DFT results

[PBEsol on HSE06 geometries] corundum (alumina), Mg dopant on an Al site next to a Si dopant on an Al site, charge +1, spin 1/2, about C1 symmetry, nucleus: Al with 6 O at 1.83 to 2.05 Å, 2.05 Å from the atom with the most spin (remark: the isotropic part lacks core polarization): ²⁷Al isotropic hyperfine coupling constant = -7.61 MHz, ²⁷Al dipolar hyperfine coupling b (A∥ = a_iso + 2b) = 0.40 MHz
[rev-vdW-DF2] adsorbed RuH(PF3)3 on Al/Ru-terminated RuAl(110) (remark: this method missed its lab check; some starts fell apart, so it may be short-lived): formation energy (reference phases: Ru(s), HF(g), PH3(g), H2(g)) = -7.86 eV
[r2SCAN on HSE06 geometries] monoclinic zirconia, Ni dopant on a Zr site, charge -2, spin 1, about C1 symmetry, nucleus: Ni with 5 O at 1.98 to 2.27 Å, part of the defect and with the most spin: N↑ − N↓ in the atom's Voronoi cell = 1.704 electrons
[ωB97M-V/SMD//B3LYP-D4 with 12 explicit outer waters] aqueous [ScCl2(OH)(H2O)3] complex, S = 0 state in an octahedral environment (remark: a species may have a lower form): total IAO charge of the explicit outer hydration shell = 0.22 e
[HSE06 hybrid DFT] alpha-quartz silica (space group P3_221, No. 154), Al dopant on a Si site next to a Sn dopant on a Si site, charge 0, spin 1/2, about C1 symmetry, nucleus: Si with 4 O at 1.61 to 1.62 Å, 3.68 Å from the atom with the most spin (remark: HSE06, which gave the structure, may spread the hole too far; the isotropic part lacks core polarization): ²⁹Si a_iso = 9.14 MHz, ²⁹Si anisotropic HFCC A_aniso (A∥ = A_iso + 2A_aniso) = -0.71 MHz
[HSE06 on r2SCAN geometries] amorphous In-Ga-O with In:Ga = 1:2, Ga atom (bonded to 4 O; to 5 O without the defect; 1.86 Å from the defect) at an O vacancy (charge 0; the missing O was bonded to 1 In and 2 Ga; nearest metals Ga at 1.6 Å, In at 1.7 Å, Ga at 1.9 Å, Ga at 3.0 Å and Ga at 3.4 Å) (remark: such values missed their lab check; a learned potential made the glass): ⁷¹Ga quadrupole coupling constant (C_Q) = -16.3 MHz
[r2SCAN + Landauer transport] N-decorated Σ9 (114)[1-10] symmetric tilt grain boundary in fcc Ir, interstitial solute, 0.8×10¹⁴ atoms/cm² (remark: this method missed its lab check on pure metals' clean boundaries; a lower structure may exist; may not be converged): change in specific resistance relative to the clean grain boundary = 0.001 fΩ m², area-normalized resistance = 0.551 fΩ m², R̄ = 53.0 %, Landauer–Büttiker conductance per unit area = 0.9613 ×10¹⁵ S/m²
[r2SCAN+rVV10] Cr single atom on free-standing 1L 1H-MoS2 with an opposite-face S divacancy at minimum separation, at 4% biaxial tensile strain (remark: this method missed its lab check): E_ads at the most favorable site, referenced to the isolated atom, positive for binding = 3.07 eV, energy at the penetration transition state, referenced to the free atom = -1.25 eV, most favourable site energy per Cr atom relative to bulk Cr = 0.68 eV, relative energy of the pass-through transition state (zero: Cr atom in its bulk) = 2.50 eV, energy of the most strongly bound site measured from the adatom state on the pristine sheet = -1.21 eV, saddle-point energy for permeation through the sheet, relative to an adatom on the pristine sheet = 0.61 eV
[rev-vdW-DF2] surface step Al(CH3CH(CH2)CH3)F2* → AlF2* + CH3CH(CH2)CH3* on ZrAl3(110) (D023 structure, Al-terminated): r(Al···C) of the scissile bond in the transition structure = 2.50 Å, TS imaginary mode frequency with a frozen slab (absolute value) = 87 1/cm, net Bader charge on the adsorbate in the activated complex = -1.27 e, change in forward activation energy on including zero-point energy = 0.00 eV
[HSE06 on r2SCAN+rVV10 geometries] tetragonal (P42/nmc) ZrO2 with Ti on 12.5% of the cation sites, clamped to the polar phase's (001) plane at -2% biaxial strain, in its own lowest orientation, one quasi-random Zr28Ti4O64 cell (remark: the same calculation in r2SCAN+rVV10 missed its lab check): energy referenced to the polar Pca21 film = 6.9 meV per formula unit
[RPBE] a-Al2O3/a-InGa3Zn2O8 interface with a nearby oxygen vacancy, 2.3 Å into the amorphous InGa3Zn2O8 from interface 2, total charge 0, reaction: the O vacancy + H2 → 2 H on its cations (remark: one path at one site in one model; only one step of a longer route, starting from an intermediate; not checked against measurements): forward reaction barrier = 0.56 eV, reverse energy barrier = 1.20 eV, reaction energy = -0.64 eV
[ωB97M-V//r2SCAN+rVV10] a-HfO2 with an areal fluorine density of 6.7×10¹⁴ cm⁻², ligand transfer F* + Sn(acac)2 → acac* + SnF(acac), which hands acac to a top Hf atom (originally bonded to 5 F and 1 O), surface unit cell of 1.19 nm² (remark: r2SCAN+rVV10 missed its lab check on barriers; a higher saddle may lie on the way; a lower path may exist; a more strongly bound state lies off this path; one patch of a glass that a learned potential made; the saddle may be that of another motion; the surface is metastable, as it has a lower form): overall activation energy with desorption included, taken as the largest climb from any state to a later one = 1.07 eV
[HSE06 on r2SCAN geometries] indium-doped Si3Ge (P-4m2) containing 3.8×10²⁰ cm⁻³ of substitutional In_Ge (3.12% of that sublattice), long-range-ordered alloy, regularly spaced neutral dopants, constrained to the pristine r2SCAN cell, no SO coupling (remark: not checked against measurements): energy shift of the top of the valence band on doping, with the cores of the host atoms lined up = 0.156 eV, Bloch spectral weight of the VB edge = 82 %, In character at the top of the valence band = 6.5 %, ΔEC on doping (host-core aligned) = 0.026 eV, remaining spectral weight at the bottom of the conduction band = 98 %, In contribution to the conduction band minimum = 1.0 %
[r2SCAN on r2SCAN+rVV10 geometries] amorphous TiO2, reaction Ti-O + H2S → Ti-SH + H-O of one molecule with one Ti-O bond, at one 2.17 Å bond picked as typical, with the attacked Ti bonded to 6 O, and the leaving O to 3 Ti at angles of 102° and 112° to the bond (remark: barely checked against measurements; a learned potential made the glass; other bonds change too; probably about 0.2 eV too low, to judge by coupled cluster on molecules; the search is unsure in glasses with a metal; next to no barrier is left with zero-point energy; the attacked bond doesn't fully break): activation energy relative to the molecule's lowest-energy state next to the bond = 0.12 eV
[ωB97M-V/C-PCM//B3LYP-D4] the aqueous cleavage of the In-P bond of InCl2(H2O)-PH2 (a cluster model of InP) by HF, 3 further explicit waters, etchant at 1 mol/L, a path on which the metal first binds the new group (remark: this method missed its lab check; includes the metal's uptake of water; the metal may hold too few waters): free energy ΔG at 25 °C of the first activated complex, for transfer of H, taking the separated reactants as zero = 51.3 kJ/mol, Gibbs energy of I1 relative to the free reactants, with the bond whole and no new non-water group on the metal, at 25 °C = -2.0 kJ/mol
[r2SCAN with HSE06 band edges] alpha-quartz germanium dioxide (space group P3_121, No. 152), Ce dopant on a Ge site (remark: not checked against measurements): max. stable charge state q = 2 e, minimum stable charge q_min = -1 e